DFT results

r2SCAN+rVV10 run on CdAs2 (cadmium diarsenide) in I4_122 finished: m_e* = 0.22 mₑ [experimental value: electron mass = 0.2 m_e]
r2SCAN+D4 run on NbHf2HS6 in R3m finished: m_e* = 0.59 mₑ
r2SCAN+rVV10 run on Mg3Ga4Se4S5 in P-3m1 finished: m_e* = 0.19 mₑ
r2SCAN run on AlGaO3 in R3m finished: m_e* = 0.32 mₑ
r2SCAN+rVV10 run on InTlRb2Br6 in Fm-3m finished: m_e* = 0.31 mₑ
r2SCAN+rVV10 run on SnPbS2 in P2_1 finished: m_e* = 0.31 mₑ
r2SCAN run on InSCl in R3m finished: m_e* = 0.57 mₑ
r2SCAN run on CuMn2LiAs2 in Ibam finished: m_e* = 1.15 mₑ